Computed values

| Crystal | Symmetry | System | measured | Functional | Remark | Result |
|---|---|---|---|---|---|---|
| Hf2Zr6CN7 | P-1, no. 2 | Nb-for-Zr substitution (site 3 of 3), 1 out of 12 | - | AM05 | - | DOS near E_F (about ±0.4 eV) 0.304 states/eV per atom |
| Fe6Co | R-3m, no. 166 | - | - | r²SCAN | - | DOS near E_F (about ±0.4 eV) 0.585 states/eV per atom; degree of spin polarisation around E_F -40.40 %; maximum site-projected spin moment 2.707 Bohr magnetons |
| Mg2Cd2S3Se | Cm, no. 8 | - | - | sX-LDA | - | calculated bandgap energy 2.3 eV |
| HfTi5In6 | Immm | (001) surface, 12.6 Å film | - | HSE12 | - | calculated bandgap energy 0.0 eV |
| Hg3Zn2Te5 | C2, no. 5 | (100) surface, 10.0 Å thick film | - | HSE | - | mean nearest-neighbor separation 2.615 angstrom; film thickness (nucleus to nucleus) 10.08 angstrom; shortest nearest-neighbor distance 2.454 angstrom |
| Ti8PdSi2Sb4 | C2, no. 5 | neutral Ar interstitial, 30-site supercell | - | HSE12s | - | DOS near E_F (about ±0.4 eV) 0.563 states/eV per atom |
| Cd5SSe4 | I-4, no. 82 | (100) surface, 4.8 Å thick film | - | HISS | - | electron affinity 4.0 eV |
| Ta2Mo4RuIr | Pmmm, no. 47 | - | - | HSE | - | DOS near E_F (about ±0.4 eV) 0.755 states/eV per atom; G_VRH 119.5 GPa; modulus of elasticity (Hill average) 315.0 GPa; ω_max(Γ) of the simulation cell 280.9 cm^-1; VRH Poisson's ratio 0.318; v_L (polycrystal) 5.697 km s⁻¹ |
| LuPd2Si2 | I4/mmm | neutral Pd vacancy, 25-atom cell | - | HISS | - | DOS near E_F (about ±0.4 eV) 0.352 states/eV per atom |
| Ti3Fe | Cmcm, no. 63 | neutral native Fe interstitial, 24-site supercell | - | r2SCAN+rVV10 | - | DOS near E_F (about ±0.4 eV) 1.022 states/eV per atom |
| Mo3VS6Se2 | P3m1 | neutral S vacancy (site 3 of 6), 36-atom cell, from the pure elements | - | rVV10 | - | formation energy E_f 3.1 eV |
| CsLi2Sb | Pmmn, no. 59 | - | - | HSE | - | unit-cell edge length a 4.799 angstrom; cell parameter along the b axis 7.537 angstrom; lattice constant c 7.033 angstrom |
| dimagnesium silicate | I41/amd, no. 141 | As-for-Mg substitution, 1 out of 8 | undoped Mg2SiO4 (forsterite, Pnma): band gap 8.8 eV (298 K, approximate value) | r²SCAN | - | calculated width of the largest electronic gap close to E_F 1.310 eV; calculated energy gap between occupied and unoccupied states 0.987 eV |
| GdCoSi3 | I4mm, no. 107 | Ni-for-Si substitution (5-fold site), 1 out of 15 | - | GGA-PBEsol | - | unit-cell edge length a 4.005 angstrom; lattice constant c 9.463 angstrom; mean nearest-neighbor distance d_NN of the dopant site 2.328 angstrom; relative change in volume per atom -1.201 % |
| Ti6Rh7Al16 | Fm-3m, no. 225 | - | - | DFT-LDA | - | DOS near E_F (about ±0.4 eV) 0.560 states/eV per atom |
| scheelite lutetium orthoniobate | - | (001) surface, 5.4 Å thick film | - | HSE | - | calculated smallest direct gap 5.937 eV |
| Ru2FeAl | R-3m, no. 166 | - | - | PBEsol+DMFT | - | max. long-lived d moment (PM state) 2.518 Bohr magnetons; maximum short-time (τ = 0) d-shell moment 2.772 Bohr magnetons |
| Co4V2SiGe3 | Amm2, no. 38 | - | - | r2SCAN+rVV10 | doubtful: it includes the strain energy of another functional's geometry | ΔE_f 0.0 eV/atom |
| Sc6Te5BrS6 | P-1, no. 2 | distant dopant pair | - | PET-OMat-S (machine-learned potential) | - | defect pairing energy (negative when pairing is favourable) 0.000 eV |
| Ga2BAs3 | I-4m2 | (100) surface, 7.5 Å film | - | MS-PBEl | doubtful: it includes the strain energy of another functional's geometry | surface energy per unit area 0.6 J m⁻² |
| Ba2Zn4InGe3 | P-4m2, no. 115 | neutral Ge vacancy (4-fold site), 30-site supercell | - | GGA-PBEsol | - | DOS near E_F (about ±0.4 eV) 0.312 states/eV per atom |
| ScAg2Zn | P4mm, no. 99 | (110) surface, 9.4 Å thick film | - | GGA-PBEsol | - | work function 4.0 eV |
| AgCu2Sn4 | - | (10-11) film, slab thickness of about 7 Å, indexed in the ordered cell, Sn atoms nearest the surface replaced with In | - | GGA-PBEsol | - | work function 4.0 eV |
| Zr3As2 | Pnma, no. 62 | - | - | r2SCAN+D3(BJ)-ATM | - | ΔE_f -1.2 eV/atom |
| AuPS2 | - | neutral P vacancy in a sheet, 32-site supercell | - | DFT-LDA | doubtful | electron affinity 5.6 eV |
| Fe2Ir3Zn | P4/mmm | - | - | PBEsol+DMFT | - | max. long-lived d moment (PM state) 1.262 Bohr magnetons; maximum short-time (τ = 0) d-shell moment 2.147 Bohr magnetons; quasiparticle mass enhancement 2.181 |
| WReSe4 | Pmmn, no. 59 | sheet, layer count 2 | - | mTASK | - | work function 3.8 eV |
| ZrPtSSe3 | Cm | sheet, 1 layer | - | rVV10 | - | cleaving energy 0.4 J m⁻² |
| Ga7As4Sb3 | Cm, no. 8 | neutral Sb vacancy (site 3 of 3), 28-atom supercell, elemental reference states | - | HSE | doubtful: it includes the strain energy of another functional's geometry | formation energy E_f 3.1 eV |
| Sc2PTe2 | R-3m | - | - | HSE06+D3(BJ) | doubtful: it includes the strain energy of another functional's geometry | ΔE_f -1.3 eV/atom |
| La2RhAu3Zn4 | P-4m2, no. 115 | neutral Zn antisite on the Au site (4-fold site), 30-site supercell | - | HISS | - | DOS near E_F (about ±0.4 eV) 0.456 states/eV per atom |
| NbCoTe2 | P3m1, no. 156 | sheet, 1L nanosheet | - | PET-OMat-S+D3(BJ) (machine-learned potential) | - | ΔE_f -0.3 eV/atom |